First-principles data

compound, space group, theory, result
HgI₂Cl₈, C2/c, r2SCAN+rVV10, mean Hg Bader volume 20.7 Å³; mean I Bader volume 26.2 Å³; mean Cl Bader volume 30.9 Å³
CoRuGaSi, F4̄3m, r2SCAN, mean Co Bader volume 11.1 Å³; mean Ru Bader volume 16.0 Å³; mean Ga Bader volume 10.1 Å³; mean Si Bader volume 10.9 Å³
Ti₃O, P3̄1c, r2SCAN, mean Ti Bader volume 14.7 Å³; mean O Bader volume 10.0 Å³
K₃PaNp₂O₉, C2, r2SCAN+U, mean K Bader volume 18.5 Å³; mean Pa Bader volume 15.7 Å³; mean Np Bader volume 15.2 Å³; mean O Bader volume 15.5 Å³
SrAl2Cl8, P2/c, r2SCAN+rVV10, mean Sr Bader volume 18.6 Å³; mean Al Bader volume 4.5 Å³; mean Cl Bader volume 33.3 Å³
La2SnS5, Pbam, r2SCAN, mean La Bader volume 20.1 Å³; mean Sn Bader volume 15.2 Å³; mean S Bader volume 25.3 Å³
FeVSe₂, P2₁/c, r2SCAN+rVV10, mean Fe Bader volume 11.9 Å³; mean V Bader volume 10.9 Å³; mean Se Bader volume 28.3 Å³
KAgYBr₆, C2, r2SCAN+rVV10, mean K Bader volume 22.2 Å³; mean Ag Bader volume 18.3 Å³; mean Y Bader volume 14.8 Å³; mean Br Bader volume 40.5 Å³
Ta5WMn4, P4/mmm, r2SCAN, mean Ta Bader volume 14.6 Å³; mean W Bader volume 18.2 Å³; mean Mn Bader volume 14.0 Å³
SrSiN₂, Pna2₁, r2SCAN, mean Sr Bader volume 17.1 Å³; mean Si Bader volume 3.3 Å³; mean N Bader volume 16.9 Å³
Fe₂NbS₃, P2₁/m, r2SCAN+rVV10, mean Fe Bader volume 11.5 Å³; mean Nb Bader volume 13.1 Å³; mean S Bader volume 24.6 Å³
Sc₈P₃Te₄Se, R3̄m, r2SCAN, mean Sc Bader volume 11.6 Å³; mean P Bader volume 29.0 Å³; mean Te Bader volume 36.3 Å³; mean Se Bader volume 29.5 Å³
LaY₂Sb₃, P3̄m1, r2SCAN+rVV10, mean La Bader volume 23.9 Å³; mean Y Bader volume 17.1 Å³; mean Sb Bader volume 43.1 Å³
Sr₅LaMg₆, Immm, r2SCAN, mean Sr Bader volume 25.4 Å³; mean La Bader volume 36.7 Å³; mean Mg Bader volume 44.6 Å³
MgCrB4, I-4m2, r2SCAN, mean Mg Bader volume 4.3 Å³; mean Cr Bader volume 8.8 Å³; mean B Bader volume 9.1 Å³
NiAlCrO4, P41, r2SCAN+U, mean Ni Bader volume 10.7 Å³; mean Al Bader volume 3.2 Å³; mean Cr Bader volume 7.6 Å³; mean O Bader volume 11.9 Å³